First-principles data

Q: What does r2SCAN+rVV10 give for the 2D heterostructure ZnPS3/WSi2N4?
A: The E_bind is 17.30 meV/Å^2, the interlayer separation is 3.342 angstrom and the interface dipole is 0.074 eV.

Task: estimate the r2SCAN+rVV10 result for Fm-3m VH2(111) on P-3m1 HfS2(0001) (remark: this method failed a lab check: work of separation).
Answer: work of separation per unit area 0.47 J m-2

Task: estimate the r2SCAN with HSE06 band edges result for a largely disordered SrW gate electrode on a-HfO2, with 2 interfacial O atoms per nm² (remark: a learned potential made the glass; doubtful).
Answer: hole Schottky barrier 4.564 eV

Task: estimate the r²SCAN result for an Os3Bi gate electrode on a-ZrO2 (remark: a learned potential made the glass; this method failed a lab check: effective work function on HfO₂).
Answer: effective work function 4.250 eV

Task: estimate the r²SCAN result for (110)-oriented PtSi contact on (111)-oriented silicon, with tellurium substituted for silicon at the interface (impurity sheet density 0.65×10¹⁴ cm⁻²) (remark: an idealized interface; this method failed its lab check).
Answer: segregation energy from bulk Si -2.01 eV, ΔE_seg (PtSi bulk → interface) -2.46 eV and change in electron barrier height upon doping -0.08 eV

Q: What does r2SCAN+rVV10 with HSE06 band edges give for a film of ScAuSn (110) on AgAlSe2 (101)?
A: The VBM of ScAuSn relative to AgAlSe2 is 1.62 eV and the CBM of ScAuSn relative to AgAlSe2 is -0.53 eV.

Q: What does r2SCAN+rVV10 with HSE06 band edges give for ThNi2 (10-11)/InI (111) (remark: this method failed a lab check: a barrier's change between two metals on one substrate)?
A: The electron Schottky barrier is 0.80 eV and the hole Schottky barrier is 0.62 eV.

Task: estimate the r2SCAN+rVV10 with HSE06 band edges result for a film of InNbO4 (110) on cubic CdSe (110).
Answer: VBM of InNbO4 relative to CdSe -2.14 eV and CBM of InNbO4 relative to CdSe 1.34 eV